DFT results

compound	system	method	remark	log10 of the upper limit to the high-pressure-limit rate constant (s⁻¹) at 200 °C	log10 of the upper limit to the high-pressure-limit rate constant (s⁻¹) at 300 °C	log10 of the upper limit to the high-pressure-limit rate constant (s⁻¹) at 400 °C
the gas-phase reaction GaCpMe2 → GaCpMe + Me	-	a collision-limit estimate on PBE0-D3(BJ)	not checked against measurements	-14.5	-8.7	-4.7
gas-phase reaction ScF3 → ScF2 + F	-	a collision-limit estimate on ωB97M(2)//PBE0-D3(BJ)	not checked against measurements	-54.7	-42.2	-33.4
gas-phase reaction CoCl2(PMe3) → CoCl2 + PMe3	-	a collision-limit estimate on CCSD(T)//PBE0-D3(BJ)	not checked against measurements; a ground state's spin is unsure	3.1	5.5	7.2
gas-phase reaction Hf(NEt2)(OMe)3 → Hf(NEt2)(OMe)2 + OMe	-	a collision-limit estimate on PBE0-D3(BJ)	not checked against measurements	-32.2	-23.2	-16.9
gas-phase reaction Zr(GeH3)Cl3 → ZrCl3 + GeH3	-	a collision-limit estimate on CCSD(T)//PBE0-D3(BJ)	not checked against measurements	-7.4	-3.0	0.1
gas-phase reaction TiCl4(PMe3) → TiCl4 + PMe3	-	a collision-limit estimate on PBE0-D3(BJ)	not checked against measurements	8.4	10.1	11.3
gas-phase reaction ZnI2 → ZnI + I	-	a collision-limit estimate on ωB97M(2)//PBE0-D3(BJ)	not checked against measurements	-17.7	-11.6	-7.4
gas-phase reaction [GaFCl2]2 → 2 GaFCl2	-	a collision-limit estimate on r2SCAN-D4//PBE0-D3(BJ)	not checked against measurements	1.7	4.9	7.1
gas-phase reaction TiCp2(NEt2)2 → TiCp2(NEt2) + NEt2	-	a collision-limit estimate on PBE0-D3(BJ)	not checked against measurements	5.0	7.8	9.7
gas-phase reaction Mo(nPr)F5 → MoF5 + nPr	-	a collision-limit estimate on ωB97M(2)//PBE0-D3(BJ)	not checked against measurements	8.0	10.1	11.7
gas-phase reaction Ir(MeCp)(cod) → Ir(MeCp) + cod	cod: 1,5-cyclooctadiene	a collision-limit estimate on PBE0-D3(BJ)	not checked against measurements	-33.7	-24.1	-17.3
gas-phase reaction VCl3(NCO) → VCl3 + NCO	-	a collision-limit estimate on ωB97M-V//PBE0-D3(BJ)	not checked against measurements; unsure, as CCSD(T) disagrees	-13.3	-7.8	-3.9